Simulation summary

- CuAl$_{2}$ (space group I4/mcm, #140), vacancy-mediated migration of Pt, Pt substituting for Al together with an Al vacancy as the initial state, whose lowest-energy solute-vacancy complex places Pt on an Cu site: r2SCAN Bader charge on Pt in the most stable configuration -3.17 e, local magnetic moment on Pt in the most stable configuration 0 μB, ΔV$_{rel}$ (ground state) -2.3 Å3, d$_{min}$(Pt-Cu) in the lowest-energy configuration 2.46 Å, d$_{min}$(Pt-Al) in the lowest-energy configuration 2.53 Å
- NH$_{2}$/OH/NH-terminated a-Si$_{2}$N$_{2}$O (1.7, 3.4 and 3.4 groups/nm², respectively), etch step (*NH)2(*O)Si(OH) + HF(g) + NH3(g) → (*NH)(*O)SiF(OH) + *NH2 + NH3(g) (HF breaking the Si-N back bond, with NH3 as the proton's relay), cleavage of the 1.73 Å bond of the Si initially coordinated by O at 1.62 and 1.66 Å and N at 1.70 and 1.73 Å, cell area 1.18 nm²: HSE06-D3(BJ)//r²SCAN+rVV10 (remark: not checked against measurements; a proton is already shared or passed in the adsorbed state; one patch of a glass that a learned potential made; one site of one small amorphous model; the surface is metastable, as it has a lower form) E$_{coads}$ (both molecules before reaction, negative when bound) -1.74 eV
- the reaction RuCl2(CO)3* → RuCl(CO)3* + Cl* on Ru(0001) precovered with 7.9 O per nm², 1.02 nm² cell: harmonic transition-state theory on r²SCAN+rVV10//rev-vdW-DF2 (remark: the same calculation in rev-vdW-DF2 missed its lab check on clean surfaces' barriers; the barrier may be too high, as the path starts above the reactants' lowest state; may be too fast, as any rise to the separated fragments isn't counted) log10 k$_{f}$(200 °C) in s⁻¹ 3.5, log10 k$_{f}$(300 °C) in s⁻¹ 5.1, log10 k$_{f}$(400 °C) in s⁻¹ 6.1, log10 of the reactive uptake coefficient at 300 °C, excluding site blocking by the layer 0.0
- interstitial H at the Σ5 (210)[001] symmetric tilt grain boundary in diamond-cubic Si, charge 0, one solute atom per 0.99 nm²: DD-PBE0 (remark: not checked against measurements) segregation energy at the most stable site, relative to an interstitial site in bulk Si (negative = favorable segregation) -0.38 eV